Simulation summary

With r²SCAN, we obtain for Cl on the Ru site at the coincidence interface between RuAl(110) and Si-terminated 3C-SiC(111) (site of lowest segregation energy, one solute atom per 1.64 nm², near-coincidence match of 13:20 surface cells, in-plane rotation 16.1°, misfit accommodated by straining SiC 0.8% and -1.3%) (remark: an idealized interface, with no sites tried inside the SiC; the host has moments that may be an artifact) a shortest Cl-Si distance from the solute of 2.12 Å, a shortest Cl-Ru distance from the solute of 2.41 Å, a shortest Cl-Al distance from the solute of 2.47 Å, a Bader charge of the Cl solute of -0.96 e, a Hirshfeld magnetic moment of the Cl solute of 0.00 μB and a Voronoi volume of the Cl solute of 16.7 Å³.
Calculations on Cl substituting for Co at the coincidence interface of Si-terminated CoSi2(111) with β-Si3N4(0001) (site of lowest segregation energy, one solute atom per 0.49 nm², near-coincidence match of 4:1 surface cells, in-plane rotation 0°, misfit accommodated by straining Si3N4 -1.2% and -1.2%) with r²SCAN (remark: an idealized interface, with no sites tried inside the Si3N4) yield a shortest Cl-Si distance from the solute of 2.27 Å, a shortest Cl-N distance from the solute of 2.75 Å, a Bader charge of the Cl solute of -0.83 e and a Voronoi volume of the Cl solute of 16.3 Å³.
Calculations on Cl substituting for Ti at the coincidence interface of C54 TiSi2(001) with Si-terminated 3C-SiC(111) (most stable site, one solute atom per 0.59 nm², matched at 3:7 surface cells, rotated by 10.7°, SiC strained by 1.6% and 1%, with a the shortest axis and c the longest) with r²SCAN (remark: an idealized interface, with no sites tried inside the SiC; the two sides sheared, so it depends on the coverage) yield a shortest Cl-Si distance from the solute of 2.08 Å, a Bader charge of the Cl solute of -0.86 e, a Hirshfeld magnetic moment of the Cl solute of 0.00 μB and a Voronoi volume of the Cl solute of 18.3 Å³.
Calculations on Cl substituting for Si at the coincidence interface of Si-terminated CoSi2(111) with N-terminated wurtzite AlN(000-1) (most stable site, one solute atom per 1.10 nm², matched at 9:13 surface cells, rotated by 13.9°, AlN strained by 0.7% and 0.7%) with r²SCAN (remark: an idealized interface, with no sites tried inside the AlN; may not be fully relaxed) yield a shortest Cl-Si distance from the solute of 2.22 Å, a shortest Cl-Co distance from the solute of 2.22 Å, a shortest Cl-Al distance from the solute of 2.94 Å, a shortest Cl-N distance from the solute of 2.99 Å, a Bader charge of the Cl solute of -0.76 e and a Voronoi volume of the Cl solute of 16.2 Å³.
With r²SCAN, we obtain for Cl substituting for Si at the Σ5 (210)[001] symmetric tilt grain boundary in fluorite NiSi2 (most stable site, one solute atom per 1.30 nm²) a shortest Cl-Si distance from the solute of 2.22 Å, a shortest Cl-Ni distance from the solute of 2.22 Å, a Bader charge of the Cl solute of -0.72 e and a Voronoi volume of the Cl solute of 20.3 Å³.
With r²SCAN, we obtain for Cl substituting for W at the tetragonal WSi2(110)/Ti-terminated TiN(111) coincidence interface (site of lowest segregation energy, one solute atom per 0.71 nm², near-coincidence match of 4:9 surface cells, in-plane rotation 0.2°, misfit accommodated by straining TiN 1.2% and 0.4%) (remark: an idealized interface, with no sites tried inside the TiN) a shortest Cl-Si distance from the solute of 2.29 Å, a shortest Cl-Ti distance from the solute of 2.32 Å, a Bader charge of the Cl solute of -0.93 e, a Hirshfeld magnetic moment of the Cl solute of 0.00 μB and a Voronoi volume of the Cl solute of 15.5 Å³.
Calculations on Cl on the Co site at the coincidence interface between CoAl(110) and Si-terminated 3C-SiC(111) (site of lowest segregation energy, one solute atom per 0.90 nm², near-coincidence match of 8:11 surface cells, in-plane rotation 12.4°, misfit accommodated by straining SiC 3.1% and -3.3%) with r²SCAN (remark: an idealized interface, with no sites tried inside the SiC; may not be fully relaxed; the host has moments that may be an artifact; the interface was relaxed in a higher electronic state) yield a shortest Cl-Si distance from the solute of 2.13 Å, a shortest Cl-Al distance from the solute of 2.23 Å, a shortest Cl-Co distance from the solute of 2.25 Å, a shortest Cl-C distance from the solute of 2.82 Å, a Bader charge of the Cl solute of -1.10 e and a Voronoi volume of the Cl solute of 14.9 Å³.